## La$_6$Si$_2$AsI$_3$ in C2/m
r2SCAN+rVV10 results
reflectivity at 450 nm: 32 %
reflectivity at 550 nm: 26 %
reflectivity at 633 nm: 24 %
reflectivity at 650 nm: 24 %

## Y$_4$Cu$_3$In in R$\bar{3}$m
r2SCAN results
mean Bader charge on yttrium atoms: 1.50 e
mean Bader charge on copper atoms: -1.50 e
mean Bader charge on indium atoms: -1.52 e

## LaZnF$_5$ in C2/c
r2SCAN results
DOS effective mass m$_d$* of the conduction band: 0.95 m₀
effective density of states for electrons at T = 300 K: 2.3e+19 cm⁻³
gap to the next-higher conduction band: 0.08 eV
hole effective mass: 1.6 m₀
density of states effective mass of holes: 5.1 m₀
hole effective density of states (Nv) at 300 K: 2.9e+20 cm⁻³

## Sc$_5$O$_6$ in C2/m
r2SCAN results
ħω_p (intraband, unscreened): 4.60 eV
smallest principal value of unscreened ħω_p: 4.08 eV
lowest-energy plasmon: 2.93 eV
width of the transparent region above the plasmon frequency: 2.54 eV
LSPR quality factor −ε′/ε″ (λ = 633 nm): 2.4
percentage of solar radiation absorbed by an opaque slab: 32 %

## Ba$_2$Mg$_6$ZnIn in R$\bar{3}$m
r2SCAN results
hyperbolic bandwidth: 0.00 eV
avg. Im ε$_{inter}$ for λ from 800 to 2500 nm: 41

## Pd$_{12}$Cu$_3$Ag in P4/mmm
r2SCAN results
imaginary part of the interband dielectric function at 0.5 eV: 67
imaginary part of the interband dielectric function at 0.75 eV: 37
imaginary part of the interband dielectric function at 1 eV: 34
imaginary part of the interband dielectric function at 1.25 eV: 26
imaginary part of the interband dielectric function at 1.5 eV: 23
imaginary part of the interband dielectric function at 2 eV: 17

## SrVI$_4$ in C2/m
r2SCAN+U+rVV10 shifted to the HSE06 gap results
refractive index along a* (λ = 589 nm): 2.02
n (E ∥ c, λ = 589 nm): 2.06
refractive index n$_b$ at 589 nm: 2.06

## Ti2W in P-3m1
r2SCAN results
real part of the dielectric function at 633 nm: -3.5
optical dielectric constant (imaginary part, 633 nm): 15

## Ag$_7$CoF$_{12}$ in P$\bar{1}$
HSE06 results
computed electronic band gap: 0.9 eV

## In$_2$Ga$_3$P$_3$S$_3$ in Pmm2
r2SCAN results
stiffness coefficient c$_{11}$: 121 GPa
stiffness coefficient c$_{12}$: 13.6 GPa
stiffness coefficient c$_{13}$: 36.7 GPa
stiffness coefficient c$_{22}$: 94.5 GPa
stiffness coefficient c$_{23}$: 33.7 GPa
stiffness coefficient c$_{33}$: 78.7 GPa

## SrFeSn(PO$_4$)$_3$ in R$\bar{3}$
r2SCAN+U results
formation energy from the elements: -2.5 eV/atom

## Zr2FeRu5B2 in P4/mbm
r2SCAN results
Fermi-level DOS projected onto Zr 4d orbitals (per eV per Zr atom): 0.24
Fermi-level DOS projected onto Fe 3d orbitals (per eV per Fe atom): 0.30
Fermi-level DOS projected onto Ru 4d orbitals (per eV per Ru atom): 0.58
Fermi-level DOS projected onto B 2p orbitals (per eV per B atom): 0.085

## Sr$_2$CrTiO$_6$ in C2/m
r2SCAN+U shifted to the HSE06 gap results
n(0): 2.39
high-frequency dielectric constant ε$_∞$: 5.72
RI at 589 nm: 2.44
absorption threshold for vertical transitions at α = 1 μm⁻¹: 1.60 eV
computed optical absorption onset relative to E$_g$: 0.10 eV
absorption threshold for vertical transitions at α = 10 μm⁻¹: 3.07 eV

## CsGd$_2$CuTeS$_3$ in Cmcm
r2SCAN+rVV10 shifted to the HSE06 gap results
RI at 589 nm (along a): 2.77
refractive index n$_b$ at 589 nm: 2.57
n (E ∥ c, λ = 589 nm): 2.68

## Ca$_3$Fe$_2$Ge$_3$O$_{12}$ garnet
r2SCAN+U results
Pugh's ratio B/G: 1.85
P-wave velocity V$_P$: 7.31 km s⁻¹
S-wave velocity V$_S$: 4.10 km s⁻¹
Debye-averaged speed of sound: 4.56 km s⁻¹
Debye temperature T$_D$: 598 K
glass limit of κ$_{lat}$: 1.7 W m⁻¹ K⁻¹

## pyrochlore Tl$_2$Pt$_2$O$_7$
r2SCAN results
Pugh's ratio B/G: 2.13
P-wave velocity V$_P$: 5.31 km s⁻¹
S-wave velocity V$_S$: 2.86 km s⁻¹
Debye-averaged speed of sound: 3.19 km s⁻¹
Debye temperature T$_D$: 415 K
glass limit of κ$_{lat}$: 1.2 W m⁻¹ K⁻¹